Simulation summary

When cubic Cs2LiIrO6 in Fm-3m, cubic is calculated with MACE-MPA-0+D3(BJ) (machine-learned potential), the elastic tensor component C11 is 29.66 GPa, the elastic tensor component C12 is 43.11 GPa and the elastic tensor component C44 is 22.65 GPa.
We ran PET-MAD-S 1.6 (machine-learned potential) on BaMgOPo in P63mc (+3% biaxial strain in the (0001) plane) and found that its atomic volume is 29 Å³ per atom.
We ran r²SCAN+rVV10 on triclinic Ga2SnSi3O11 in P1, triclinic and found that its electron effective mass is 0.57 m_0.
We ran vdW-DF3-opt1 on monoclinic ordered Cd0.25Hg0.75Se0.5S0.25Te0.25 in Cm, monoclinic and found that its atomic volume is 30 Å³ per atom.